In the lab, CuTe (Pmmn) shows a cohesive energy of 578 kJ/mol (heats of formation). In the lab, CuTe (vulcanite, Pmmn) shows a density of 7.1 g/cm³ (calculated from X-ray cell). Within r2SCAN+rVV10, monoclinic CuTe in P2$_{1}$/c, #14 is found to have a density of 6.80 g/cc, a formation energy with respect to competing phases of 59 meV per atom, a cohesive energy per atom of 3.33 eV atom⁻¹ and a DOS at E$_{F}$ of 0.11 per eV per atom.